## clean amorphous InGaZnO4 surface, surface Zn atom (bonded to 3 O, and to O of the adsorbate; 1.6 Å below the adsorbate-free surface's top heavy atom) beside intact adsorbed iPrOH, 0.86 nm⁻² coverage
r2SCAN+rVV10 results
remark: one small patch, and a learned potential made the glass
shortest bond length Zn-O: 1.90 Å
longest bond length Zn-O: 2.03 Å
bond length Zn-O (to the adsorbate): 2.01 Å